- SrAl$_{2}$O$_{4}$ (No. 4): r²SCAN E$_{f}$ -3.3 eV atom⁻¹; vs experiment: formation enthalpy -3.463 eV/atom (α, 298 K)
- YPt$_{2}$Au$_{3}$ (No. 44): r²SCAN E$_{f}$ -0.6 eV atom⁻¹
- In3O4 (Fd-3m): r²SCAN E$_{f}$ -1.7 eV atom⁻¹
- Ba$_{16}$AgCu$_{15}$O$_{24}$ (No. 8): r2SCANh E$_{f}$ -1.8 eV atom⁻¹
- Dy2Er3S7 (C2/m): r²SCAN E$_{f}$ -2.4 eV atom⁻¹
- InSn$_{4}$Te$_{5}$ (No. 166): r2SCAN+rVV10 E$_{f}$ -0.3 eV atom⁻¹
- In$_{3}$Al$_{8}$BiP$_{12}$ (No. 1): r²SCAN E$_{f}$ -0.5 eV atom⁻¹
- Mg$_{2}$Co$_{3}$O$_{8}$ (No. 12): r²SCAN E$_{f}$ -1.7 eV atom⁻¹